DFT results

CoPd2Ni [Pmm2], (110) surface, 6.4 Å film by r2SCAN -> density of states N(E) averaged over approximately EF ± 0.2 eV 0.885 states/eV per atom, spin polarisation near the Fermi level -75.52 %, highest spin magnetic moment among all atomic sites 2.235 Bohr magnetons
TaZrC2 [P4/mmm] by PBEsol -> density of states N(E) averaged over approximately EF ± 0.2 eV 0.290 states/eV per atom
CoIrGeSi [P2_1], (001) slab, slab thickness = 9.4 Å by r2SCAN -> density of states N(E) averaged over approximately EF ± 0.2 eV 0.677 states/eV per atom
Ti3MoN2 [Imm2] by PBE -> density of states N(E) averaged over approximately EF ± 0.2 eV 0.700 states/eV per atom
Ru3NbTa2 [P4/mmm] by PBEsol -> density of states N(E) averaged over approximately EF ± 0.2 eV 0.757 states/eV per atom, shear modulus (VRH average) 80.77 GPa, Young's modulus (Voigt–Reuss–Hill average) 218.6 GPa, C11 383.7 GPa, C12 154.3 GPa, C13 202.1 GPa
B2 ZnAu, (110) slab, slab thickness = 9.0 Å by PBEsol -> density of states N(E) averaged over approximately EF ± 0.2 eV 0.252 states/eV per atom
CoRh [R-3m], (10-11) slab, slab thickness = 9.0 Å by PBE -> density of states N(E) averaged over approximately EF ± 0.2 eV 1.454 states/eV per atom, spin polarisation near the Fermi level -19.18 %, highest spin magnetic moment among all atomic sites 1.830 Bohr magnetons
ordered Zr0.5Ti0.5Te2 [P2/m], two-dimensional crystal, 1L by vdW-DF-cx (remark: doubtful: the k-mesh, or the interpolation on it, may be too coarse) -> density of states N(E) averaged over approximately EF ± 0.2 eV 0.323 states/eV per atom